DFT results

hybrid DFT (HSE06) run on V_O + F near the Al2SiO5/GaN(0001) interface, Al2SiO5/GaN interface #1 (Ga-polar, (0001)), 0.8 Å on the amorphous Al2SiO5 side (remark: one site in one model; a lower structure may be missing; not checked against measurements) finished: binding energy of F in the p-type limit (EF at the GaN VBM, free-atom reference, positive if bound) = 3.64 eV, BE w.r.t. free F atom (positive = bound, midgap EF in GaN) = 5.25 eV
DFT (r2SCAN) run on near-interfacial V_O defect with one F atom added, a-Al2O3 on a-SiO2, 0.5 Å from interface 1 on the amorphous SiO2 side (remark: one site in one model; not checked against measurements) finished: F binding energy at fixed charge state q = 0 (free-atom reference, positive = bound) = 4.07 eV